Simulation summary

acid dissociation [Ru(OH)<sub>4</sub>(H<sub>2</sub>O)<sub>2</sub>] ⇌ [Ru(OH)<sub>5</sub>(H<sub>2</sub>O)]⁻ + H⁺ in water / ωB97M-V/C-PCM//B3LYP-D4 with no outer waters and a literature proton hydration energy (remark: the same calculation in ωB97M-V/SMD missed its lab check) / dissociation constant (pKa, 25 °C): 7.7